First-principles data

monoclinic HfO2 [P21/c], La on Hf's site next to Zr on Hf's site, charge 0, spin 1/2, about C1 symmetry
functional: r2SCAN on HSE06 geometries
net spin on all the Hf atoms: -0.03 electrons
net spin on all the La atoms: 0.03 electrons
net spin on all the O atoms: 1.00 electrons
net spin on all the Zr atoms: 0.00 electrons